As2 C1 V2 (No. 166), ε_biax = -1.5% in the (0001) plane by r2SCAN+D3(BJ) => volume 14 Å³ per atom
Ba1 O3 Sr2 (No. 12) by DFT (PBEsol) => volume 18 Å³ per atom
Cd1 Li2 S1 Te1 (No. 156), ε_biax = +1.5% in the (0001) plane by DFT (PBEsol) => volume 22 Å³ per atom
Fe2 Mn5 Ni7 (No. 123), ε_biax = +1.2% in the (001) plane by DFT (r2SCAN) => volume 12 Å³ per atom
Au4 Ba3 In2 (No. 12), -2.4% strain applied along the [010] axis by PET-OMAD-S (machine-learned potential) => volume 28 Å³ per atom
CuAlTe2 (I-42d), +1.6% uniaxial strain along [100] by DFT (r2SCAN) => volume 28 Å³ per atom
In5 Sn3 (No. 123) by hybrid DFT (HSE06) (remark: doubtful: it relaxed to a cell whose proportions differ from the given one's by over 8%) => volume 27 Å³ per atom
Co1 Fe5 Si2 (No. 115) by SevenNet-l3i5 (machine-learned potential) => volume 11 Å³ per atom